Calculated properties

| Formula | Case | Functional | Remark | Si-Cl distance at the transition state (a bond that the reaction forms) [Å] | O-Cl distance at the transition state (a bond that the reaction forms) [Å] | Cl-Cl distance at the transition state (a bond that the reaction breaks) [Å] | Si-O distance at the transition state (a bond that the reaction breaks) [Å] |
|---|---|---|---|---|---|---|---|
| (101) face of α-cristobalite SiO2 carrying 4.9 NH2 per nm² | etch step (*O)SiF3 + Cl2(g) → *OCl + SiClF3(g) (Cl2 breaking the last Si-O back bond; once the site has reacted with 2 HF), 1.63 nm² slab model | r²SCAN+rVV10 | the surface is metastable, as it has a lower form | 3.05 | 1.86 | 2.32 | 2.71 |